DFT results

Al1 N2 Ta1 (P6₃mc) | r2SCAN | ΔEf: -1.22 eV per atom
B2 O6 S1 (I4/m) | r²SCAN+rVV10 | ΔEf: -1.95 eV per atom